DFT results

Formula	Case	Method	Remark	Mean Bader charge of H2O bound to no cations (at the face with the higher vacuum level) [e]
a free-standing (010) film of 6 cation layers cut from polar orthorhombic (Pca21) Hf0.5Zr0.5O2	polar axis c, Hf and Zr in alternate planes, with 3 H2O taken up on each face per 27 Å² cell	r²SCAN+rVV10	not checked against measurements; some molecules are loosely bound and turn easily; sensitive to the arrangement of H	0.00